DFT results

PBEsol on r2SCAN+rVV10 geometries run on zero-bias MIM junction of FE Hf0.5Zr0.5O2(111) (Pca2_1) with Ru(0001) on both sides, 6 cation planes thick, ordered alloy, hcp Ru strained to fit the film, abrupt single-domain model, polarization counted from cubic fluorite, with 1/2 H added for each outermost cation at its top interface, at the bottom electrode (remark: the same calculation in r2SCAN+rVV10 missed its lab check; includes any change in the interface's bonding) finished: n-type Schottky barrier for P away from the electrode relative to P toward it = -0.17 eV
RPBE on r2SCAN+rVV10 geometries run on a shorted capacitor of polar (Pca21) Hf0.5Zr0.5O2 (001) between Mo(110) electrodes, 8 cation planes thick, ordered alloy, bcc Mo strained to fit the film, abrupt single-domain model, polarization counted from cubic fluorite, with 1 O added for each outermost cation at its top interface, at the top electrode (remark: the same calculation in r2SCAN+rVV10 missed its lab check; includes any change in the interface's bonding) finished: n-type Schottky barrier for P away from the electrode relative to P toward it = 0.32 eV